Simulation summary

Na2DyTcO6 (P21/c), ion: H, by: interstitial, directions: 3 by a search for hops corrected in HSE06 (with a learned potential, which alone relaxed some or all structures) → HSE06 3D percolation barrier for interstitial H migration 0.44 eV
BaHfGe2O7 (P21/c), ion: H, by: interstitial, directions: 3 by a search for hops corrected in HSE06 (with a learned potential, which alone relaxed some or all structures) → HSE06 3D percolation barrier for interstitial H migration 1.07 eV
SrLa2O4 (I-42d), ion: H, by: interstitial, directions: 3 by a search for hops corrected in HSE06 (with a learned potential, which alone relaxed some or all structures) → HSE06 3D percolation barrier for interstitial H migration 0.49 eV
Fe2GeO4 (Fd-3m), ion: H, by: interstitial, directions: 3 by HSE06 (on a learned potential's structures, which DFT didn't relax again where its forces were small, with any size correction from that potential's own relaxations, and in HSE06's lattice) → HSE06 3D percolation barrier for interstitial H migration 0.16 eV